First-principles data

When CuBO3 [R-3c, No. 167] is calculated with r2SCAN+U, the net magnetic moment μ is 0.00 Bohr magnetons per atom.

We ran r2SCAN meta-GGA on LiCa6Ni3O12 [P1, No. 1] (remark: the magnetic order is undecided) and found that its net magnetic moment μ is 0.05 Bohr magnetons per atom.

We ran r2SCAN meta-GGA on InAl2BS6 [P3_1, No. 144] and found that its net magnetic moment μ is 0.00 Bohr magnetons per atom.

We ran r2SCAN meta-GGA on Sr2AlS3 [P2/c, No. 13] and found that its net magnetic moment μ is 0.00 Bohr magnetons per atom.

We ran r2SCAN meta-GGA on DyZr3N2 [C2/m, No. 12] (remark: 4f moments left out) and found that its net magnetic moment μ is 0.00 Bohr magnetons per atom.

When SrP [P-62m] is calculated with r2SCAN+rVV10, the net magnetic moment μ is 0.00 Bohr magnetons per atom.

When Fe5OsAl2 [Immm, No. 71] is calculated with r2SCAN meta-GGA, the net magnetic moment μ is 1.60 Bohr magnetons per atom.

We ran r2SCAN+rVV10 on Ag4P3 [P6/mmm, No. 191] and found that its net magnetic moment μ is 0.00 Bohr magnetons per atom.

When Sb2SiSe7 [P31m, No. 157] is calculated with r2SCAN+rVV10, the net magnetic moment μ is 0.00 Bohr magnetons per atom.

We ran r2SCAN+U on Sc2V3O6 [Pnma] and found that its net magnetic moment μ is 0.00 Bohr magnetons per atom.

We ran r2SCAN+U on NiFe2SiO6 [Pbca, No. 61] and found that its net magnetic moment μ is 0.20 Bohr magnetons per atom.

When MnWO4(SeO3) [P2_1/c, No. 14] is calculated with r2SCAN+U+rVV10, the net magnetic moment μ is 0.00 Bohr magnetons per atom.

When Na4RuO5 [C2, No. 5] is calculated with r2SCAN meta-GGA, the net magnetic moment μ is 0.00 Bohr magnetons per atom.

When Ni2NbO5 [I4mm, No. 107] is calculated with r2SCAN+U, the net magnetic moment μ is 0.00 Bohr magnetons per atom.

We ran r2SCAN+rVV10 on CuNiCoSnS4 [I-4, No. 82] (remark: the magnetic order is undecided) and found that its net magnetic moment μ is 0.00 Bohr magnetons per atom.

We ran r2SCAN+U on RuVF6 [P-1, No. 2] (remark: the magnetic order is undecided) and found that its net magnetic moment μ is 0.12 Bohr magnetons per atom.

We ran r2SCAN meta-GGA on RbNbO3 [P6_3mc, No. 186] and found that its net magnetic moment μ is 0.00 Bohr magnetons per atom.

We ran r2SCAN+rVV10 on PtIrBr7 [P-1, No. 2] and found that its net magnetic moment μ is 0.00 Bohr magnetons per atom.

When CuIn2Si2N5 [Pbcn, No. 60] is calculated with r2SCAN meta-GGA, the net magnetic moment μ is 0.00 Bohr magnetons per atom.

We ran r2SCAN+rVV10 on RuSF2 [P2_1/c, No. 14] (remark: the magnetic order is undecided) and found that its net magnetic moment μ is 0.00 Bohr magnetons per atom.

When ScTi2CN2 [Immm, No. 71] is calculated with r2SCAN meta-GGA, the net magnetic moment μ is 0.00 Bohr magnetons per atom.

When SrLaFeMoO6 [P2_1, No. 4] is calculated with r2SCAN+U, the net magnetic moment μ is 0.00 Bohr magnetons per atom.

We ran r2SCAN+rVV10 on PdCrSe3 [P21/m] (remark: the magnetic order is undecided) and found that its net magnetic moment μ is 0.15 Bohr magnetons per atom.

When Li2RuNbO6 [R-3, No. 148] is calculated with r2SCAN meta-GGA, the net magnetic moment μ is 0.00 Bohr magnetons per atom.